DFT results

- SnGe10Si (space group Cm), neutral Si interstitial, 36-atom cell, from the pure elements: MS-B86bl (remark: doubtful: it includes the strain energy of another functional's geometry) formation energy E_f 3.05 eV
- orthorhombic ScAuO3 (space group Cmmm, no. 65), neutral lithium in an interstitial position, 30-atom cell, from the pure elements: r²SCAN formation energy E_f -2.08 eV